First-principles data

Ag2Zr2Zn (space group I4/mmm); N12; volume: 18.5 Å³/atom